{"formula": "KCdBiBr6", "sg": "P312", "xc": "PET-OMAD-S (machine-learned potential)", "remark": "without LO-TO splitting", "highest zone-center phonon frequency [cm⁻¹]": 157}